{"compound": "amorphous InGaZnO4 of low density (4.75 g/cm³)", "system": "In atom (bonded to 5 O at 2.03 to 2.30 Å), defect-free, quenched sample 8", "method": "HSE06 on r2SCAN geometries", "remark": "such values missed their lab check, which had only other elements; a learned potential made the glass", "C_Q(¹¹⁵In) [MHz]": -190}